When monoclinic Cs3NpF6 (cesium neptunium fluoride) (C2/m) is calculated with r²SCAN, the shortest Np–F distance is 2.31 angstrom and the shortest Cs–F distance is 2.91 angstrom.
We ran r²SCAN on cubic LiCo5Se8 (lithium cobalt selenide) (F-43m) and found that its shortest Co–Se distance is 2.35 angstrom and its shortest Li–Se distance is 2.43 angstrom.
We ran r2SCAN+U on monoclinic CaMoF5 (calcium molybdenum fluoride) (P21/c) and found that its shortest Mo–F distance is 2.02 angstrom and its shortest Ca–F distance is 2.20 angstrom.
We ran r²SCAN on tetragonal LuAg5F8 (lutetium silver fluoride) (I-4) and found that its shortest Lu–F distance is 2.21 angstrom and its shortest Ag–F distance is 2.36 angstrom.
When tetragonal BaSnSe2F (P4/nmm) is calculated with r2SCAN+rVV10, the shortest Sn–Se distance is 2.55 angstrom and the shortest Ba–F distance is 2.62 angstrom.
We ran r2SCAN+U on monoclinic Cs2BaCo2O6 (cesium barium cobalt oxide) (C2/m) and found that its shortest Co–O distance is 1.67 angstrom, its shortest Ba–O distance is 2.65 angstrom and its shortest Cs–O distance is 3.16 angstrom.
We ran r²SCAN on orthorhombic intermetallic NbFeCoIr (Pmmm) and found that its shortest Fe–Ir distance is 2.64 angstrom and its shortest Nb–Co distance is 2.64 angstrom.
When Ce2AmBi3 (P-3m1) is calculated with r2SCAN+rVV10, the shortest Am–Bi distance is 3.25 angstrom and the shortest Ce–Bi distance is 3.26 angstrom.
When orthorhombic BaBi2Te4 (barium bismuth telluride) (Cmcm) is calculated with r2SCAN+rVV10, the shortest Bi–Te distance is 3.04 angstrom and the shortest Ba–Te distance is 3.37 angstrom.
When Cr3Rh4Ga (I4/mmm) is calculated with r²SCAN, the shortest Cr–Rh distance is 2.63 angstrom and the shortest Rh–Ga distance is 2.63 angstrom.
When cubic Eu3HgO (europium mercury oxide) (Pm-3m) is calculated with r2SCAN+rVV10, the shortest Eu–O distance is 2.48 angstrom and the shortest Eu–Hg distance is 3.51 angstrom.
When trigonal RbInGa2Br8 (rubidium indium gallium bromide) (P-3) is calculated with r2SCAN+rVV10, the shortest Ga–Br distance is 2.33 angstrom, the shortest In–Br distance is 3.25 angstrom and the shortest Rb–Br distance is 3.88 angstrom.